According to BSE on r2SCAN, CsZnPO4 in Pnma has a linear dichroism in P K-edge XAS of 0.24 Mb and a Bethe-Salpeter exciton binding energy Eb of the first P 1s absorption peak of -0.2 eV.
According to BSE on r2SCAN, luzonite-type In0.25Ga0.75P has a linear dichroism in P K-edge XAS of 0.00 Mb and a Bethe-Salpeter exciton binding energy Eb of the first P 1s absorption peak of -1.2 eV.
According to BSE on r2SCAN, wurtzite GaP in P63mc has a linear dichroism in P K-edge XAS of 0.06 Mb and a Bethe-Salpeter exciton binding energy Eb of the first P 1s absorption peak of -1.4 eV.
According to BSE on r2SCAN, yavapaiite-type BaZr(PO4)2 has a linear dichroism in P K-edge XAS of 0.40 Mb and a Bethe-Salpeter exciton binding energy Eb of the first P 1s absorption peak of 1.4 eV.
At the BSE on r2SCAN level, KNa2P in Pmmn shows a linear dichroism in P K-edge XAS of 0.21 Mb and a Bethe-Salpeter exciton binding energy Eb of the first P 1s absorption peak of -1.2 eV.
At the BSE on r2SCAN level, chalcopyrite CdSnP2 in I-42d shows a linear dichroism in P K-edge XAS of 0.06 Mb and a Bethe-Salpeter exciton binding energy Eb of the first P 1s absorption peak of -0.4 eV.
At the BSE on r2SCAN level, chalcopyrite BeGeP2 shows a linear dichroism in P K-edge XAS of 0.05 Mb and a Bethe-Salpeter exciton binding energy Eb of the first P 1s absorption peak of -0.2 eV.
According to BSE on r2SCAN, K2Na3SiP3 in Pnma has a linear dichroism in P K-edge XAS of 0.27 Mb and a Bethe-Salpeter exciton binding energy Eb of the first P 1s absorption peak of -0.1 eV.
According to BSE on r2SCAN, Mg2GaPN4 in Pmn2_1 has a linear dichroism in P K-edge XAS of 0.33 Mb and a Bethe-Salpeter exciton binding energy Eb of the first P 1s absorption peak of -0.7 eV.
According to BSE on r2SCAN, chalcopyrite ZnGeP2 in I-42d has a linear dichroism in P K-edge XAS of 0.05 Mb and a Bethe-Salpeter exciton binding energy Eb of the first P 1s absorption peak of 0.2 eV.
At the BSE on r2SCAN level, GaAl2P3 in Cc shows a linear dichroism in P K-edge XAS of 0.11 Mb and a Bethe-Salpeter exciton binding energy Eb of the first P 1s absorption peak of -1.8 eV.
At the BSE on r2SCAN level, K2BaCdP2 in Pmc2_1 shows a linear dichroism in P K-edge XAS of 0.25 Mb and a Bethe-Salpeter exciton binding energy Eb of the first P 1s absorption peak of -1.1 eV.